First-principles data

* tungsten semicarbide (P-31m), aluminum impurity atoms dissolved, rich limits set by the pure elements or spontaneous vacancies, ignoring other compounds: RPBE on r²SCAN geometries (remark: the same calculation in r2SCAN missed its lab check) equilibrium activation energy Q for diffusion via W vacancies in the W-rich limit, measured from its lowest-energy site 4.00 eV, Q (V_W mechanism, equilibrium, C-rich, from the most stable site) 3.95 eV